Computed values

According to DFT-PBEsol, a neutral boron interstitial defect (B_i) in InSr4Zn (P4/mmm, no. 123) (24 atoms per supercell, pure elements as reference) has an E_form of 1.58 eV. At the DFT-PBEsol level, neutral antisite antimony on the indium sublattice (SbIn) in ordered In0.25Ga0.75Sb (Pm, no. 6) (32 atoms per supercell, pure elements as reference) (remark: doubtful) shows an E_form of 1.24 eV. According to DFT-PBEsol, a neutral H interstitial in NpAsS (P4/nmm) (24-atom cell, from the pure elements) has an E_form of 0.86 eV. At the DFT (LDA) level, a neutral In vacancy (site 2 of 2) in InGaAlSb3 (Pm) (48-atom cell, from the pure elements) (remark: doubtful: it includes the strain energy of another functional's geometry) shows an E_form of 2.08 eV.